First-principles data

second transition state in the aqueous cleavage of the B-O bond of B(OH)F-OSi(OH)3 (a cluster model of borosilicate glass) by OH⁻ with N(CH3)4⁺, 3 further explicit waters, etchant at 1 mol/L, its parts already together, associative path; at this point: B-O breaks by ωB97M-V/SMD//B3LYP-D4 -> Wiberg bond index (WBI) for the B-O bond to the departing group 0.19, intrinsic atomic orbital (IAO) charge on the B center 0.98 e, IAO charge q(O) of the leaving atom -1.03 e